Simulation summary

the aqueous cleavage of the Ge-H bond of Ge(OH)3-H by HF, 3 further explicit waters, etchant at 1 mol/L, associative path; DLPNO-CCSD(T)/CBS//B3LYP-D4 plus ωB97M-V/SMD solvation (remark: this method missed its lab check; the change with temperature is unreliable; ωB97M-V's barriers for Ge and SiGe are far above those from measured etch rates); per-bond log10 TST rate (rate in s⁻¹) for 1 M etchant at T = 80 °C: -8.6
bare amorphous HfO2, reaction Hf(CF3COO)3* + CF3COOH(g) → Hf(CF3COO)4* + H* (on O) at a top Hf atom (originally bonded to 5 O), 1.19 nm² cell; ωB97M-V//r2SCAN+rVV10 (remark: not checked against measurements; a state may be metastable; crowded by its periodic images; one patch of a glass that a learned potential made); reaction energy for uptake of the ligand: -1.06 eV
amorphous In-Ga oxide (In:Ga = 2:1), O atom (bonded to 3 In and 1 Ga at 1.90 to 2.52 Å), defect-free, quenched sample 2; r2SCAN meta-GGA (remark: such values missed their lab check; a learned potential made the glass); C_Q(¹⁷O): -2.60 MHz; asymmetry η_Q of the quadrupole coupling tensor: 0.37
ZnO in P63mc, shear displacement of 1/3[1-100] across the (0001) slip plane, glide set, p-type, free carriers 2×10²⁰ /cm³; r2SCAN meta-GGA (remark: not checked against measurements); γ_usf with in-plane atomic positions held fixed and relaxation along the plane normal: 1003 mJ/m²; u_max/u_slip on the γ-line, with relaxation only perpendicular to the slip plane: 0.5; ideal shear strength (atoms relaxed only normal to the slip plane): 17.53 GPa; GSFE at full slip (normal relaxation only): 67.8 mJ/m²
Mo5Si3 in I4/mcm, Mo_i; r2SCAN + transition-state theory with r2SCAN vibrations (remark: this method missed its lab check on diffusion in compounds; its lowest form is Mo on Si's site plus Si interstitial); log10 of the basal-plane defect diffusion coefficient in cm²/s at 300 °C: -13.9
an O vacancy with added H near the interface of amorphous Al2O3 on amorphous SiO2, 1.2 Å into the amorphous Al2O3 from interface 1; TASK (remark: one site in one model; shallow levels aren't counted; the passivant doesn't stay bonded at the defect; includes a wider rearrangement of the stack); stable charge state at the VBM of amorphous Al2O3: 3 e; stable charge q with the Fermi energy at the amorphous Al2O3 conduction-band edge: -1 e
Ag in Fm-3m, Pd substituting for Ag at the unstable stacking fault for 1/6[11-2] slip on (111); r2SCAN meta-GGA (remark: not checked against measurements); segregation energy at the site closest to the fault plane (negative = bound): 0.032 eV; minimum segregation energy among sites near the fault, negative if attractive: -0.002 eV; change in fault energy per 1% of sites, estimated for a dilute random solid solution: 1.1 mJ/m²
Hf(NH3)Cl2(ads) → Hf(NH2)Cl2(ads) + H(ads) on HfN(100) with mixed Hf/N termination; harmonic transition-state theory on RPBE//rev-vdW-DF2 (remark: the program warned about an electronic state; the barrier may be too low, as DFT didn't follow the whole path); log10 k_fwd (s⁻¹) at 200 °C: 6.4; log10 k_fwd (s⁻¹) at 300 °C: 7.4; log10 k_fwd (s⁻¹) at 400 °C: 8.1; common logarithm of the rate constant of the back reaction in s⁻¹ per site, at 300 °C and unit coverages: 0.1
SiH2/m-ZrO2(-111) (clean surface), intact molecule, surface coverage 0.75 nm^-2; RPBE-D3//r2SCAN+rVV10 (remark: not checked against measurements; a bond of the surface opens); E_ads (negative for stable adsorption): -1.75 eV
dehydrated amorphous SiO2 surface exposing strained silicon atoms and bearing 1.4 free OH groups per square nanometer, C atom (in C2H3O2; bonded to 3 H and C) of reacted acetic acid (split into C2H3O2 (on Si) and H (on O)), adsorbed at a surface density of 0.69 × 10¹⁴ per cm²; HSE06 ΔSCF on r2SCAN+rVV10 geometries (remark: its lab check passed, but had no case like this; one small patch, and a learned potential made the glass; the surface is metastable, as it has a lower form; other products may be lower); E_B(C 1s) (adsorbate-free surface E_vac = 0, calibrated to one experimental line): 291.63 eV
amorphous ternary oxide containing indium and zinc in a mole ratio of 1 to 3, O atom (bonded to 1 In and 3 Zn; 2.70 Å from the defect) at interstitial H (charge -1; as H on metal; nearest metals Zn at 1.7 Å, Zn at 1.8 Å, In at 2.7 Å, Zn at 2.7 Å and Zn at 2.9 Å); r2SCAN meta-GGA (remark: not checked against measurements; a learned potential made the glass; usually not the lowest form at this charge; without the cell's charged background, about 0.2 eV higher per unit of positive charge; with the core hole its sign may differ); O 1s XPS binding energy shift (initial-state approximation) referenced to the mean of all O sites in the defect-free film: -0.08 eV; initial-state ΔBE(O 1s) vs. the same atom without the defect: -0.20 eV
bare Ru(0001), C atom (bonded to 3 H and C; C-C 1.50 Å; one of 3 alike) of intact adsorbed Si(OEt)4, coverage 0.99 per nm²; RPBE ΔSCF on r2SCAN+rVV10 geometries (remark: not checked against measurements; the hole is probably overscreened in this small cell); core-level C 1s binding-energy shift (relative to C bonded to 3 H and C in gaseous Si(OEt)4, after adding the adsorbate-free surface's work function): -0.22 eV
(Li, Si)-codoped w-GaN with Li on 8.33% and Si on 16.7% of cation sites, cell and ions relaxed to zero stress, one Ga36Si8Li4N48 SQS cell, single ferroelectric domain; DFT-LDA (remark: the same calculation in r2SCAN+rVV10 missed its lab check); piezo coefficient d33: 2.9 pm/V; piezo coefficient d31: -1.4 pm/V; piezo coefficient d15: -3.2 pm/V; film piezoelectric modulus d33,f under substrate clamping, along c: 2.19 pm/V
amorphous InGaZnO with metal composition In:Ga:Zn = 1:1:2 in atomic ratio; DD-PBE0 (remark: a learned potential made the glass; larger cells give narrower gaps); computed gap with band-tail states included: 3.48 eV
Si(100)-(2×1), with one H on each dimer atom, etch step (*Ge)(*Si)(*SiH)SiH + F2(g) → (*Ge)(*Si)SiHF + *SiHF (F2 breaking the Si-Si dimer bond; Ge in place of one of the site's Si neighbours), 1.18 nm² cell; rev-vdW-DF2//r2SCAN+rVV10 (remark: not checked against measurements); reaction energy from the separated reactants to the product: -7.51 eV; lowest reaction energy found among the sites, separated reactants to product: -7.58 eV
amorphous InGaZnO4 of low density (5.24 g/cm³), In atom (neighbours O at 2.05, 2.07, 2.17, 2.19, 2.34 and 2.42 Å; nearest metal Zn at 3.02 Å), defect-free, quenched sample 5; r2SCAN ΔSCF (remark: not checked against measurements; a learned potential made the glass); ΔBE(In 3d) relative to the In mean in the defect-free film: 0.19 eV